DFT results

| formula | method | remark | result |
|---|---|---|---|
| adatom of Cl on free-standing pentagonal monolayer PdSe2 | HSE06 hybrid DFT | such sites, shapes and spins missed their lab check | h_Cl above the outer atomic plane (q = 0) 1.76 angstrom; Bader charge of the Cl atom in charge state 0 -0.48 e; net spin magnetic moment (q = -1) 0.0 μB; separation between the Cl atom and its closest neighbour, Se, for q = -1 2.52 angstrom; h_Cl above the outer atomic plane (q = -1) 2.33 angstrom; Bader charge of the Cl atom in charge state -1 -0.61 e |
| extra Cl atom on the surface of free-standing puckered monolayer SnSe | HSE06 hybrid DFT | such sites, shapes and spins missed their lab check | h_Cl above the outer atomic plane (q = 0) 2.39 angstrom; Bader charge of the Cl atom in charge state 0 -0.63 e; net spin magnetic moment (q = -1) 0.0 μB; separation between the Cl atom and its closest neighbour, Sn, for q = -1 2.49 angstrom; h_Cl above the outer atomic plane (q = -1) 2.80 angstrom; Bader charge of the Cl atom in charge state -1 -0.70 e |